{"compound": "the reaction CH3CH(CH2)NCHCHNCH(CH3)CH3* → CH3CH(CH3)NCHCHNC(CH2)CH3* + H* on Al-terminated NiAl(100)", "method": "optB88-vdW//rev-vdW-DF2", "remark": "not checked against measurements", "reaction energy (each species adsorbed separately) [eV]": -0.05}
{"compound": "the reaction SiH3Cl* → SiH3* + Cl* on Si-terminated CoSi2(111) precovered with 1.3 iPr-amd per nm²", "system": "1.49 nm² cell, iPr-amd: N,N'-diisopropylacetamidinate", "method": "optB88-vdW//rev-vdW-DF2", "remark": "not checked against measurements", "reaction energy (each species adsorbed separately) [eV]": -0.56}
{"compound": "elementary step Al(N(CH3)2)F* → Al(N(CH3)2)* + F* on Al-terminated D0_23 ZrAl3(110)", "method": "r²SCAN+rVV10//rev-vdW-DF2", "remark": "this method puts whole depositions too far uphill", "reaction energy (each species adsorbed separately) [eV]": 0.44}
{"compound": "otherwise hydrogen-covered germanium (110) surface", "system": "reaction I* + H* → HI(g) (recombinative desorption) at two bonded surface atoms (Ge-I and Ge-H), 1.36 nm² surface cell", "method": "rev-vdW-DF2//r²SCAN+rVV10", "remark": "not checked against measurements", "reaction energy (to the separated products) [eV]": 1.96, "reaction energy (to the adsorbed products, before desorption) [eV]": 1.63, "desorption energy of the gaseous product [eV]": 0.33}